DFT results

With r²SCAN, we obtain for YMgCu4 (F-43m, no. 216) an average energy of a set of vacancies of 1.29 eV.
Calculations on LaMn2Ge2 (I4/mmm, no. 139) with r²SCAN yield an average energy of a set of vacancies of 1.61 eV.
Calculations on Ta3Ni4Si2 (Cmcm, no. 63) with r²SCAN yield an average energy of a set of vacancies of 2.25 eV.
Calculations on Mn5Ga3Ge2 (Cmcm, no. 63) with r²SCAN yield an average energy of a set of vacancies of 0.54 eV.